DFT results

With r2SCAN, we obtain for a (11-20) slab of AgInSeTe in R3m (4.4 Å film) a γ<sub>surf</sub> of 0.15 J/m2. Calculations on the (0001) surface of ScAl2Si2 in P-3m1 (12.3 Å film) with r2SCAN yield an average nearest-neighbour interatomic distance of 2.515 angstrom, a slab thickness between the outermost nuclei of 10.50 angstrom and a shortest interatomic distance d<sub>min</sub> of 2.404 angstrom. With HSE06, we obtain for a Bi dopant on a Ge site in CuTiGe in I4/mmm (1 in 18) a DOS within ~0.4 eV of E<sub>F</sub> of 0.277 states/eV per atom. Calculations on a Cu dopant on an Al site (site 2 of 2) in D022 niobium trialuminide (1 in 27) with r2SCAN yield a DOS within ~0.4 eV of E<sub>F</sub> of 0.245 states/eV per atom.